Calculated properties

Task: estimate the optB88-vdW//r2SCAN+rVV10 result for the reaction SiMe2(C2H4CF3)(NMe2) → SiMe2(C2H4CF3)* + NMe2* (SiMe2(C2H4CF3)(NMe2) = (dimethylamino)dimethyl(3,3,3-trifluoropropyl)silane) on amorphous Al2O3 with 7.2×10¹⁴ OH/cm² (1.11 nm² of surface per supercell) (remark: r2SCAN+rVV10 missed its lab check on barriers; crowded by its periodic images; one patch of a glass that a learned potential made; other bonds change too; the slab has a lower form).
Answer: E_a from the adsorbed state 1.54 eV and TS energy relative to separated reactants -0.04 eV

Task: estimate the LAK on r2SCAN geometries result for an O atom (neighbours Zn at 1.96 Å (which has 4 O), Zn at 2.01 Å (4 O), In at 2.10 Å (5 O), In at 2.23 Å (5 O); 2.5 Å from the defect) at interstitial H (charge 0; as H on metal; nearest metals Zn at 1.8 Å, Zn at 2.0 Å, In at 2.4 Å, Zn at 2.6 Å and In at 3.0 Å) in In-Ga-Zn oxide (amorphous, 1:1:4 metal atomic ratio) (remark: a learned potential made the glass; the structure isn't a minimum in HSE06; this form is never the stable one in HSE06).
Answer: ¹⁷O isotropic hyperfine coupling constant -24.3 MHz, principal ¹⁷O HFCC (smallest in magnitude) -13.7 MHz, ¹⁷O hyperfine principal value (intermediate in magnitude) -13.8 MHz and principal ¹⁷O HFCC (largest in magnitude) -45.3 MHz

Task: estimate the transition-state theory on optB88-vdW//r2SCAN+rVV10 result for the reaction MoOCl3* + H2 → MoHCl3(OH)* on AlN(0001), with NH2 on three in four of the top Al atoms and NH3 on the rest, carrying the product of N-H* + MoOCl4 → N-MoOCl3* + HCl (1.00 nm² cell, gas at 10 Pa) (remark: not checked against measurements; the polar slab has an unscreened field; the precursor's own reaction is doubtful; the product can fall back, so it assumes a further step that takes 1 s; the reference surface relaxed to a lower form; with estimated vibrations).
Answer: log10 of the net rate per site in s⁻¹ at 150 °C, ignoring competing reactions -21.3, log10 of the net rate per site in s⁻¹ at 250 °C, ignoring competing reactions -19.0, log10 of the net rate per site in s⁻¹ at 350 °C, ignoring competing reactions -17.8 and log10 of the net rate per site in s⁻¹ at 450 °C, ignoring competing reactions -17.0

Task: estimate the LAK ΔSCF on r2SCAN geometries result for an O atom (bonded to 1 Al at 1.84 Å and 2 Hf at 2.02 to 2.15 Å; bonded to the added Al; 4.1 Å into the monoclinic HfO2(010) from the electrode's outer plane) at Al on Hf's site (3.3 Å into the monoclinic HfO2(010) from the electrode's outer plane) in a stack of TiN(001)/m-HfO2(010)/TiN(001) (+3.7 O/nm²) (remark: atoms' shifts narrowly missed their lab check; one small model of the interface; the shift's zero is unsure by a few tenths of an eV).
Answer: O 1s core-level shift relative to the mean binding energy 3 to 5.5 Å from the metal in defect-free monoclinic HfO2(010) -0.37 eV

Task: estimate the DFT-PBEsol result for a 6-atom Cu cluster on monolayer WSe2 (lowest form found, unreacted with the surface) (remark: the same calculation in r2SCAN+rVV10 missed its lab check).
Answer: energy gain per atom on clustering of isolated adatoms (positive if clustering is favourable) 1.19 eV, energy required to detach a single atom from the cluster onto the bare surface as an isolated adatom 2.14 eV, formation energy per atom with respect to bulk metal 1.51 eV, E_b = (E_slab + n E_atom − E_cluster/slab)/n 2.57 eV, E_4 + E_2 − E_N (adsorbed clusters, N the total number of atoms) 2.61 eV and E_3 + E_3 − E_N (adsorbed clusters, N the total number of atoms) 2.93 eV

Q: What does DFT-r2SCAN give for an O atom (bonded to 2 In and 2 Ga; 2.45 Å from the defect) at interstitial H (charge -1; as H on metal; nearest metals In at 1.8 Å, In at 1.8 Å, Ga at 2.7 Å, Ga at 3.1 Å and In at 3.2 Å) in InGaZnO4 with an amorphous structure (remark: not checked against measurements; a learned potential made the glass; usually not the lowest form at this charge; without the cell's charged background, about 0.2 eV higher per unit of positive charge; with the core hole its sign may differ)?
A: The initial-state contribution to the O 1s binding energy shift from the average over O atoms in the defect-free film is -0.07 eV and the initial-state contribution to the O 1s binding energy shift, referenced to the same atom with no defect present is -0.26 eV.

Q: What does r2SCAN + transition-state theory with r2SCAN vibrations give for the Al adatom on Al/Mo-terminated A15 Mo3Al(100) (ideal bulk truncation, energetically most favorable termination) (remark: this method missed its lab check on pure metals' adatoms; may include the magnetism of the slab's underside; uses lower magnetic states in which it wasn't relaxed; this ideal face wouldn't be stable in equilibrium)?
A: The log₁₀[D/(cm² s⁻¹)] of the defect itself at 300 °C in the slower of two perpendicular surface directions is -12.8.

Q: What does LDA on PBEsol geometries give for randomly placed Si vacancies in Mo3Si (Pm-3n) (defect-to-lattice-site ratio 3.1:100, corresponding to 12% of the silicon positions)?
A: The density of states at the Fermi level is 0.50 states/(eV atom).

Task: estimate the optB88-vdW//rev-vdW-DF2 result for Rh(CH2CHCH2)3 on the (111) surface of rhodium precovered with 12.7 hydrogen atoms per nm² (slab area 1.57 × 10⁻¹⁴ cm² per cell) (remark: the same calculation in rev-vdW-DF2 missed its lab check on clean surfaces).
Answer: adsorption energy E_ads (negative = bound) -1.16 eV

Task: estimate the DFT-r2SCAN result for a Zn atom (bonded to 4 O; 3.37 Å from the defect) at an O vacancy (charge +2; the missing O was bonded to 1 In and 3 Zn; nearest metals Zn at 2.1 Å, In at 2.2 Å, Zn at 2.3 Å, Zn at 2.4 Å and In at 3.4 Å) in amorphous In-Zn-O with In:Zn = 1:3 (remark: not checked against measurements; a learned potential made the glass; includes a lasting rearrangement of the glass; without the cell's charged background, about 0.2 eV higher per unit of positive charge; with the core hole its sign may differ).
Answer: initial-state contribution to the Zn 1s binding energy shift from the average over Zn atoms in the defect-free film -0.10 eV and initial-state contribution to the Zn 1s binding energy shift, referenced to the same atom with no defect present 0.17 eV

Q: What does DFT-r2SCAN give for O-deficient site (V_O) with added H close to the a-Al2O3/a-In3GaZn2O8 interface (within non-crystalline Al2O3, 1.3 Å from interface no. 1) (remark: one site in one model; includes a wider rearrangement of the stack; not checked against measurements)?
A: The E_b(H) at constant q = +1 (vs. free H atom, E_b > 0 means bound) is 3.66 eV.

Task: estimate the binary-encounter-Bethe (BEB) theory on Hartree-Fock orbitals with an ωB97M-V threshold result for gaseous ZrI (name: zirconium monoiodide) (remark: not checked against measurements; Hartree-Fock's electronic state may differ from DFT's; a ground state's spin is unsure).
Answer: ionization rate constant K_iz for Maxwellian electrons at T_e = 2 eV 1.9e-15 m³/s, ionization rate constant K_iz for Maxwellian electrons at T_e = 3 eV 9.3e-15 m³/s, ionization rate constant K_iz for Maxwellian electrons at T_e = 5 eV 3.8e-14 m³/s and ionization rate constant K_iz for Maxwellian electrons at T_e = 10 eV 1.3e-13 m³/s